First-principles data

Br-passivated 2×1 Si(100) surface with each dimer atom capped by a single Br, one impact of a neutral 5 eV F atom, straight down the normal, aimed 0.93 Å off the Br atom sitting 2.1 Å above the top and 0.70 Å off the Si atom at the top, slab at 0 K, depth measured downward from the host's highest atom, negative above; r²SCAN molecular dynamics (remark: one trajectory, not a mean); kinetic energy of the slab (at 181.6 fs): 1.25 eV; kinetic energy of the slab (at 517.6 fs): 1.43 eV
initially clean W(110) carrying 14.2 O per square nanometre, one impact of a neutral 25 eV Ar atom, incidence along the normal, b = 1.59 Å to O at height 1.2 Å above the top and b = 1.61 Å to O at height 1.2 Å above the top, aimed 0.1 Å from the highest W atom, slab at 0 K, depths referenced to the host's highest atom, positive below, negative above; r²SCAN molecular dynamics (remark: one trajectory, not a mean); kinetic energy of the slab (at 1.2 fs): 0.00 eV; kinetic energy of the slab (at 7.1 fs): 0.00 eV; kinetic energy of the slab (at 13 fs): 0.02 eV; kinetic energy of the slab (at 19.1 fs): 0.44 eV; kinetic energy of the slab (at 27.2 fs): 3.70 eV; kinetic energy of the slab (at 30.4 fs): 5.21 eV
clean (0001) surface of ruthenium, one impact of a neutral 75 eV Ar atom, normally incident on a substrate at 0 K, aimed 0.1 Å off the outermost ruthenium atom, along a line 0.10 Å from top-layer ruthenium and 1.48 Å from ruthenium 2.0 Å beneath the top, depths from the outermost substrate atom, negative on the vacuum side; r²SCAN molecular dynamics (remark: one trajectory, not a mean); kinetic energy of the slab (at 0.7 fs): 0.00 eV; kinetic energy of the slab (at 4.1 fs): 0.00 eV; kinetic energy of the slab (at 7.5 fs): 0.00 eV; kinetic energy of the slab (at 10.9 fs): 0.00 eV; kinetic energy of the slab (at 14.5 fs): 0.28 eV; kinetic energy of the slab (at 17.8 fs): 13.77 eV
free monolayer of h-BN, one impact of a neutral 25 eV H atom, incident along the normal, aimed at a point 0.1 Å from the highest B atom, on a line that passes 0.10 Å from B at the top and 1.38 Å from N at the top, slab at 0 K, depths below the host's highest atom, negative above it; r²SCAN molecular dynamics (remark: one trajectory, not a mean); kinetic energy of the slab (at 0.1 fs): 0.00 eV; kinetic energy of the slab (at 1 fs): 0.00 eV; kinetic energy of the slab (at 2 fs): 0.00 eV; kinetic energy of the slab (at 2.9 fs): 0.01 eV; kinetic energy of the slab (at 3.8 fs): 1.81 eV; kinetic energy of the slab (at 4.6 fs): 5.63 eV